Simulation summary

compound  space group  system  functional  remark  result  measured
Na2GaI3  #12  C2/m configuration  DFT-PBEsol  -  calculated band gap 2.7 eV  -
Mg3Zn3S4Te2  #156  -  WC  -  ΔH_f -0.8 eV atom⁻¹  -
Cs2SiH6  #225  -  r2SCAN+D3(BJ)  -  ΔH_f -0.3 eV atom⁻¹  -
Hf2VS4Se2  #156  -  rev-vdW-DF2  -  mass density 5.842 g/cm^3; average nearest-neighbor distance ⟨d_NN⟩ 2.542 Å; a-axis length 3.459 Å; unit-cell parameter c 19.05 Å; mean bond length between the Hf site and its 6 nearest neighbours 2.547 Å  -
alpha-B  #166  +2.4% (11-20) biaxial strain, out-of-plane dimension fixed  GLLB-SC  -  harmonic average of the effective mass of holes over crystal directions 0.290 m₀  unstrained B (β-rhombohedral, R-3m): hole mass 1.8 m_e
CaSnCl4  #12  at the lattice parameters of CaSnBr4  rev-vdW-DF2  -  average nearest-neighbor distance ⟨d_NN⟩ 2.805 Å; mean bond length between the Cl site and its 3 nearest neighbours 2.845 Å  -
Co2PtNi  #38  biaxially strained by -3% in the (100) plane  SevenNet-l3i5 (machine-learned potential)  -  V/N 12 A^3/atom  -
KMgBiI6  P312  +1% biaxial strain in the (0001) plane  DFT-PBEsol  doubtful  harmonic average of the effective mass of holes over crystal directions 2.199 m₀  -